Q: What does r²SCAN give for Pd$_{15}$PtSn$_{4}$ intermetallic (P4/mmm, no. 123)?
A: The unscreened plasma energy of free electrons is 2.22 eV, the least unscreened plasma energy over polarisations is 1.77 eV, the plasmonic quality −ε1/ε2 at 633 nm is 0.25, the sunlight absorbed by an opaque piece is 35 %, the daylight through a 10 nm film is 18 % and the width of hyperbolic range is 0.00 eV.

Task: estimate the r²SCAN result for GaNbS2 (P-6m2).
Answer: unscreened plasma energy of free electrons 2.12 eV, lowest plasmon 20.35 eV, interband onset 0.54 eV, sunlight absorbed by an opaque piece 58 %, daylight through a 10 nm film 24 % and width of hyperbolic range 0.00 eV

Task: estimate the r²SCAN result for LuAu$_{4}$ intermetallic (I4/m, no. 87).
Answer: unscreened plasma energy of free electrons 5.26 eV, plasmonic quality −ε1/ε2 at 633 nm 0.23, sunlight absorbed by an opaque piece 40 %, daylight through a 10 nm film 21 % and mean interband ε2 from 800 to 2500 nm 21

Task: estimate the r²SCAN result for ordered Mg$_{0.5}$Zn$_{0.5}$Ag$_{3}$ (P4/mmm, no. 123).
Answer: unscreened plasma energy of free electrons 8.23 eV, plasmonic quality −ε1/ε2 at 633 nm 7.2, sunlight absorbed by an opaque piece 13 %, daylight through a 10 nm film 57 %, width of hyperbolic range 0.00 eV and mean interband ε2 from 800 to 2500 nm 10

Task: estimate the r²SCAN result for SrAu$_{2}$Zn$_{3}$ intermetallic (P6/mmm, no. 191).
Answer: unscreened plasma energy of free electrons 6.56 eV, least unscreened plasma energy over polarisations 5.57 eV, lowest plasmon 8.87 eV, plasmonic quality −ε1/ε2 at 633 nm 1.2, sunlight absorbed by an opaque piece 23 % and daylight through a 10 nm film 36 %

Q: What does r²SCAN give for Hf$_{5}$Rh$_{4}$Cu intermetallic (P4/mmm, no. 123)?
A: The unscreened plasma energy of free electrons is 5.26 eV, the least unscreened plasma energy over polarisations is 3.14 eV, the lowest plasmon is 12.33 eV, the plasmonic quality −ε1/ε2 at 633 nm is 0.71, the sunlight absorbed by an opaque piece is 38 % and the daylight through a 10 nm film is 46 %.

Q: What does r²SCAN give for Ca$_{4}$PSi (I4$_{1}$/amd, no. 141)?
A: The unscreened plasma energy of free electrons is 2.55 eV, the least unscreened plasma energy over polarisations is 2.30 eV, the lowest plasmon is 0.91 eV, the interband onset is 1.37 eV, the width of clear window above plasmon is 0.46 eV and the sunlight absorbed by an opaque piece is 70 %.

Q: What does r²SCAN give for La$_{6}$ZnIn$_{5}$ intermetallic (Cmmm, no. 65)?
A: The unscreened plasma energy of free electrons is 2.81 eV, the least unscreened plasma energy over polarisations is 2.69 eV, the lowest plasmon is 11.49 eV, the plasmonic quality −ε1/ε2 at 633 nm is 0.07, the sunlight absorbed by an opaque piece is 40 % and the daylight through a 10 nm film is 20 %.

Q: What does r²SCAN give for ZrPd$_{2}$Zn$_{2}$ intermetallic (C2/m, no. 12)?
A: The unscreened plasma energy of free electrons is 4.37 eV, the least unscreened plasma energy over polarisations is 3.65 eV, the lowest plasmon is 12.90 eV, the plasmonic quality −ε1/ε2 at 633 nm is 0.06, the sunlight absorbed by an opaque piece is 43 % and the daylight through a 10 nm film is 23 %.

Q: What does r²SCAN give for TiPd$_{6}$Al$_{2}$ intermetallic (C2/m, no. 12)?
A: The unscreened plasma energy of free electrons is 3.95 eV, the least unscreened plasma energy over polarisations is 3.45 eV, the plasmonic quality −ε1/ε2 at 633 nm is 0.21, the sunlight absorbed by an opaque piece is 37 %, the daylight through a 10 nm film is 21 % and the width of hyperbolic range is 0.00 eV.

Q: What does r²SCAN give for Ti$_{6}$MoGa intermetallic (P-6m2, no. 187)?
A: The unscreened plasma energy of free electrons is 3.06 eV, the least unscreened plasma energy over polarisations is 2.52 eV, the lowest plasmon is 17.78 eV, the plasmonic quality −ε1/ε2 at 633 nm is 0.21, the sunlight absorbed by an opaque piece is 37 % and the daylight through a 10 nm film is 21 %.

Q: What does r²SCAN give for FeNiRhZn (F-43m)?
A: The unscreened plasma energy of free electrons is 5.62 eV, the lowest plasmon is 14.64 eV, the sunlight absorbed by an opaque piece is 39 %, the daylight through a 10 nm film is 15 % and the mean interband ε2 from 800 to 2500 nm is 19.